DFT results

According to r2SCAN+rVV10, HfI4 adsorbed on a full inhibitor layer of trimethoxy(propyl)silane (bound by Si(nPr)(OMe)3 + H* → SiC5H13O2* + CH4O; 2.5 per nm²), less one molecule per cell, on amorphous HfO2 with 6.7 OH per nm² (1.19 nm² cell) (remark: one patch of a glass that a learned potential made) has a nearest-neighbor distance from the molecule's Hf to surface O of 2.05 Å, a vertical position of the precursor's Hf atom relative to the topmost non-hydrogen atom of the unperturbed layer, positive above of -1.0 Å and a sum of the Bader net atomic charges over the adsorbed molecule of -0.04 e.

According to r²SCAN, an O atom (neighbours Zn at 1.90 Å (which has 4 O), Zn at 1.95 Å (4 O), Zn at 1.97 Å (4 O), Zn at 2.10 Å (4 O); 3.32 Å from the defect) at an O vacancy holding one H (charge 0; as H on metal; the missing O was bonded to 4 Zn; nearest metals Zn at 1.5 Å, Zn at 2.3 Å, Zn at 2.9 Å, Zn at 3.1 Å and Zn at 3.2 Å) in amorphous phase of In-Ga-Zn-O with 1:1:4 cation stoichiometry (remark: not checked against measurements; a learned potential made the glass; it may ionize in a larger cell; this form is never the stable one in HSE06) has an oxygen-17 isotropic hyperfine coupling (HFC) of -46.1 MHz, a smallest-magnitude ¹⁷O A-tensor principal component of -39.7 MHz, a ¹⁷O HFC tensor principal value of intermediate magnitude of -40.0 MHz and a principal ¹⁷O hyperfine coupling constant of largest magnitude of -58.7 MHz.

At the r2SCAN-D4//PBE0-D3(BJ) level, the gas-phase reaction Cd(OEt)2 → Cd(OEt) + OEt (remark: not checked against measurements) shows a BDE at 298 K of 256.2 kJ mol⁻¹.

At the r²SCAN level, an O atom (bonded to 1 In, 2 Ga and 1 Zn; 3.17 Å from the defect) at interstitial H (charge -1; as a hydroxyl; nearest metals Zn at 2.5 Å, Ga at 2.5 Å, Ga at 2.6 Å, Ga at 2.8 Å and Ga at 3.2 Å) in amorphous phase of In-Ga-Zn-O with 2:3:1 cation stoichiometry (remark: not checked against measurements; a learned potential made the glass; metals trap two of the electrons, and in HSE06 such forms are almost never as stable as charge +1; without the cell's charged background, about 0.2 eV higher per unit of positive charge; with the core hole its sign may differ) shows an initial-state O 1s core-level binding energy shift relative to the O average in the defect-free film of 0.48 eV and an initial-state oxygen 1s core-electron binding energy minus that of the same atom without the defect of 0.29 eV.